r2SCAN+rVV10 gives monoclinic (P21/c) ZrO2 with Al on 12.5% of the cation sites and W on 6.25% of the cation sites (stress-free, one quasi-random Zr26Al4W2O64 cell) an angle between the a and c axes of the monoclinic cell (β) of 98.4 ° and a V/N_cation of 34.26 Å³.

r2SCAN+rVV10 gives Y-doped m-HfO2 (space group P21/c), 6.25 cat.% Y, with 1.56% compensating and 3.12% uncompensated vacancies on the O sites (fully relaxed, single Hf30Y2O61 SQS) an angle between the a and c axes of the monoclinic cell (β) of 99.0 ° and a V/N_cation of 34.49 Å³.